First-principles data

- Al2MoVN4 in P3m1: PBEsol lowest zone-center optical phonon frequency (negative if imaginary) 54.87 cm⁻¹
- Ti-Mo compound TiMo5 in Cmmm, in the unit cell of VMo5: PBEsol lowest zone-center optical phonon frequency (negative if imaginary) 198.4 cm⁻¹
- In2AlP2As in Cm, 0.5 GPa: SevenNet-0+D3(BJ) (machine-learned potential) lowest zone-center optical phonon frequency (negative if imaginary) 43.63 cm⁻¹
- molybdenum trisulfide (MoS3) in Imma, +1% equibiaxial strain in (001): PBEsol lowest zone-center optical phonon frequency (negative if imaginary) -116.2 cm⁻¹
- tantalum vanadium nitride Ta2VN3 in Amm2: PBEsol lowest zone-center optical phonon frequency (negative if imaginary) 147.9 cm⁻¹
- Li3TaSe2Te2 in Cmm2, +1.5% [010] uniaxial strain: PBEsol lowest zone-center optical phonon frequency (negative if imaginary) 34.23 cm⁻¹, mean clamped-ion dielectric constant 4.008, zero-frequency electronic refractive index (directional average) 2.002
- yttrium scandium oxide YSc3O8 in Cm, -1.6% equibiaxial strain in (010): PBEsol lowest zone-center optical phonon frequency (negative if imaginary) 154.5 cm⁻¹, mean clamped-ion dielectric constant 4.750, zero-frequency electronic refractive index (directional average) 2.179
- niobium molybdenum silicide NbMo2Si6 in C222, +1% equibiaxial strain in (001): r2SCAN lowest zone-center optical phonon frequency (negative if imaginary) 180.7 cm⁻¹